First-principles data

According to r2SCAN, Be2Hg2Se3S in Pm (remark: doubtful) has a static εr of 14.1.

At the PET-MAD-S 1.6 (machine-learned potential) level, La4Ru4Si3Ge in I4mm (at 1 GPa) (remark: without LO-TO splitting) shows an ω_max(Γ) of 325 1/cm.

According to r2SCAN, HfPd in P4/nmm, No. 129 has a D(E) averaged from about 0.2 eV below to about 0.2 eV above EF of 0.757 states/eV per atom.

According to PET-OMat-S (machine-learned potential), CaAuHg₃ in I4mm, No. 107 has a C44 of 11.29 GPa and a ν_VRH of 0.417.